Calculated properties

r2SCAN+rVV10 predicts that the band of the C-C stretch of CH3 bonded to C (mixed with the rock of CH3 bonded to C; bend of CH bonded to two C and Ru; one mode per cell) at the reacting site after the step O-H* + Ru(EtCp)(dmpd) → O-Ru(EtCp)* + Hdmpd (dmpd = 2,4-dimethylpentadienyl) on (101) surface of α-cristobalite SiO2 with 4.9 Q³ silanols/nm² (1.6 nm² cell) (remark: the product may have lower forms) has a participation of the named motion in the band of 42 %.